First-principles data

When K4La3CeTe8 in R-3m is calculated with r²SCAN+rVV10, the conduction-band density-of-states effective mass is 11 m₀, the Nc at 300 K is 9.5e+20 cm⁻³, the energy distance to the next-lowest conduction band with the same spin orientation is 0.00 eV, the E_CBM(opposite spin) − E_CBM is 0.12 eV, the hole density-of-states effective mass is 16 m₀ and the effective density of states at the valence band edge at 300 K is 1.6e+21 cm⁻³.
When Hg3ZrS2F6 in P-3m1 is calculated with r²SCAN, the conduction-band density-of-states effective mass is 0.76 m₀, the Nc at 300 K is 1.6e+19 cm⁻³, the ΔE to next CB is 1.23 eV, the mh is 3.6 m₀, the hole density-of-states effective mass is 7.6 m₀ and the effective density of states at the valence band edge at 300 K is 5.3e+20 cm⁻³.
We ran r²SCAN+rVV10 on magnesium telluride in I4/m and found that its conduction-band density-of-states effective mass is 0.25 m₀, its Nc at 300 K is 3.2e+18 cm⁻³, its ΔE to next CB is 0.80 eV, its mh is 0.87 m₀, its hole density-of-states effective mass is 1.4 m₀ and its effective density of states at the valence band edge at 300 K is 4.3e+19 cm⁻³.
When Li₂PbGeO₄ in Pmn2₁ is calculated with r²SCAN, the conduction-band density-of-states effective mass is 1.2 m₀, the Nc at 300 K is 3.5e+19 cm⁻³, the ΔE to next CB is 0.00 eV, the mh is 1.1 m₀, the hole density-of-states effective mass is 4.7 m₀ and the effective density of states at the valence band edge at 300 K is 2.5e+20 cm⁻³.
When KSbO3 in Pn-3 is calculated with r²SCAN, the conduction-band density-of-states effective mass is 0.38 m₀, the Nc at 300 K is 6e+18 cm⁻³, the ΔE to next CB is 1.58 eV, the mh is 12 m₀, the hole density-of-states effective mass is 5.9 m₀ and the effective density of states at the valence band edge at 300 K is 3.6e+20 cm⁻³.
When Ge2SiF8 in C2/m is calculated with r²SCAN+rVV10, the conduction-band density-of-states effective mass is 1.8 m₀, the Nc at 300 K is 6e+19 cm⁻³, the ΔE to next CB is 0.88 eV, the mh is 4.1 m₀, the hole density-of-states effective mass is 11 m₀ and the effective density of states at the valence band edge at 300 K is 9.6e+20 cm⁻³.
When K₃La₂YSe₆ in C2/m is calculated with r²SCAN+rVV10, the conduction-band density-of-states effective mass is 1.5 m₀, the Nc at 300 K is 4.4e+19 cm⁻³, the ΔE to next CB is 0.24 eV, the mh is 1.0 m₀, the hole density-of-states effective mass is 1.8 m₀ and the effective density of states at the valence band edge at 300 K is 5.9e+19 cm⁻³.
When NaMnCrCl6 in P-31c is calculated with r²SCAN+U, the conduction-band density-of-states effective mass is 14 m₀, the Nc at 300 K is 1.3e+21 cm⁻³, the energy distance to the next-lowest conduction band with the same spin orientation is 0.00 eV, the E_CBM(opposite spin) − E_CBM is 1.27 eV, the mh is 7.8 m₀ and the hole density-of-states effective mass is 6.1 m₀.
We ran r²SCAN on Ba₂Ta₆O₁₅(TeO₃)₂ in C2/m and found that its conduction-band density-of-states effective mass is 2.3 m₀, its Nc at 300 K is 8.9e+19 cm⁻³, its ΔE to next CB is 0.00 eV, its mh is 4.3 m₀, its hole density-of-states effective mass is 5.6 m₀ and its effective density of states at the valence band edge at 300 K is 3.3e+20 cm⁻³.
When PbInIO₆ in P312 is calculated with r²SCAN, the conduction-band density-of-states effective mass is 0.52 m₀, the Nc at 300 K is 9.5e+18 cm⁻³, the ΔE to next CB is 2.63 eV, the mh is 0.75 m₀, the hole density-of-states effective mass is 1.1 m₀ and the effective density of states at the valence band edge at 300 K is 3.1e+19 cm⁻³.
We ran r²SCAN+rVV10 on C₁₁H₉N₃O₄ in P2₁/m and found that its conduction-band density-of-states effective mass is 9.1 m₀, its Nc at 300 K is 6.8e+20 cm⁻³, its ΔE to next CB is 0.00 eV, its mh is 4.0 m₀, its hole density-of-states effective mass is 7.1 m₀ and its effective density of states at the valence band edge at 300 K is 4.7e+20 cm⁻³.
We ran r²SCAN+U+rVV10 on TlTiSn₂Cl₈ in P1̄ and found that its conduction-band density-of-states effective mass is 7.0 m₀, its Nc at 300 K is 4.7e+20 cm⁻³, its energy distance to the next-lowest conduction band with the same spin orientation is 0.00 eV, its E_CBM(opposite spin) − E_CBM is 0.51 eV, its mh is 5.1 m₀ and its hole density-of-states effective mass is 4.0 m₀.
When C12H10ClFN2O2 in P-1 is calculated with r²SCAN+rVV10, the conduction-band density-of-states effective mass is 6.2 m₀, the Nc at 300 K is 3.9e+20 cm⁻³, the ΔE to next CB is 0.01 eV, the mh is 15 m₀, the hole density-of-states effective mass is 11 m₀ and the effective density of states at the valence band edge at 300 K is 8.7e+20 cm⁻³.
When Fr2AgBr5 in I4mm is calculated with r²SCAN+rVV10, the conduction-band density-of-states effective mass is 6.7 m₀, the Nc at 300 K is 4.4e+20 cm⁻³, the ΔE to next CB is 3.59 eV, the mh is 2.2 m₀, the hole density-of-states effective mass is 5.1 m₀ and the effective density of states at the valence band edge at 300 K is 2.9e+20 cm⁻³.
We ran r²SCAN on Na₂UO₂(P₂O₇) in Pna2₁ and found that its conduction-band density-of-states effective mass is 48 m₀, its Nc at 300 K is 8.3e+21 cm⁻³, its ΔE to next CB is 0.00 eV, its mh is 2.8 m₀, its hole density-of-states effective mass is 3.8 m₀ and its effective density of states at the valence band edge at 300 K is 1.9e+20 cm⁻³.
When dichromium trisulfide in P2₁/m is calculated with r²SCAN, the conduction-band density-of-states effective mass is 4.2 m₀, the Nc at 300 K is 2.1e+20 cm⁻³, the energy distance to the next-lowest conduction band with the same spin orientation is 0.03 eV, the mh is 1.4 m₀, the hole density-of-states effective mass is 3.0 m₀ and the effective density of states at the valence band edge at 300 K is 1.3e+20 cm⁻³.